First-principles data

* ferroelectric LN (R3c, No. 161), external pressure of 16 GPa: GGA-PBEsol volume change -10.26 %